Computed values

| Formula | Symmetry | Case | Theory | Result |
|---|---|---|---|---|
| ordered Ba0.5Ca0.5ZrO3 | P4/mmm | - | GGA-PBEsol | volume per atom 14.2 Å³/atom |
| Li4Au2GePb | R3m | - | GGA-PBEsol | N(E) within ~0.2 eV of EF 0.246 states/eV per atom |
| ordered Hf0.5Zr0.5Ge0.5Si0.5O4 | I-4 | - | SevenNet-0 (machine-learned potential) | formation energy per atom -2.84 eV/atom |
| Ga3Al2AsSb4 | Cm | -3% biaxial strain in the (001) plane | GGA-PBEsol | energy relative to the unstrained structure 16.56 meV/atom; mean in-plane stress (negative in compression) -3.249 GPa |
| cobalt manganese sulfide Co3Mn2S2 | R-3m | - | GGA-PBE | total magnetic moment per atom 1.04 μB per atom |
| yttrium indium gallium nitride YInGa4N6 | Cm | +3.6% (010) biaxial strain, out-of-plane dimension fixed | GFN1-xTB (tight binding) | energy relative to the unstrained structure 20.38 meV/atom; mean in-plane stress (negative in compression) 6.652 GPa |
| Cd3Zn3S5Se | Pmm2 | under an applied pressure of 8 GPa | GGA-PBEsol | lattice parameter a 3.590 Å; b-axis lattice constant 5.167 Å; c-axis lattice parameter 10.91 Å; ρ 6.338 g/cm^3; average nearest-neighbor distance ⟨dNN⟩ 2.493 Å; shortest bond length from Se to its first coordination sphere 2.583 Å |
| B4N3P | P-6m2 | - | HSE06@PBE | calculated Eg 0.37 eV |